Simulation summary

With r²SCAN, we obtain for W3Mo (Pm-3n) a density of electronic states g(E) within roughly 0.2 eV on either side of the Fermi level of 0.313 states/eV per atom, a Voigt–Reuss–Hill shear modulus of 138.2 GPa, a Hill-averaged Young's modulus of 360.2 GPa, a second-order elastic constant C11 of 610.1 GPa, a second-order elastic constant C12 of 153.5 GPa and a second-order elastic constant C44 of 97.51 GPa.